{"compound": "NiSn", "space_group": "P63/mmc", "method": "r²SCAN", "shear modulus G [GPa]": 54, "Young modulus [GPa]": 143}
{"compound": "Rb2Ga2Sb2O7", "space_group": "P-3m1", "system": "(0001) surface", "method": "r²SCAN", "valence band maximum below the vacuum level [eV]": 4.6}
{"compound": "La8 O32 V7 W1 (-111)", "space_group": "P1, #1", "method": "PBEsol", "remark": "may be polar", "surface formation energy [J m-2]": 0.5}
{"compound": "EuMgPd", "space_group": "Pnma", "method": "r2SCAN+rVV10", "remark": "the magnetic order is undecided", "magnetic moment [μB per atom]": 2.4}
{"compound": "B1 Ba1 Cu1 La1 O5", "space_group": "P4bm, #100", "method": "r²SCAN", "bulk modulus [GPa]": 117}
{"compound": "ScHfOs2", "space_group": "Fm-3m", "system": "(310) surface", "method": "r²SCAN", "work function Φ [eV]": 3.7}
{"compound": "VMo4Si3", "space_group": "I4/mcm", "system": "(411) surface", "method": "r²SCAN", "work function Φ [eV]": 4.3}
{"compound": "AgZnGaTe3", "space_group": "C2221", "method": "r2SCAN+rVV10", "shear modulus G [GPa]": 20, "Young modulus [GPa]": 53}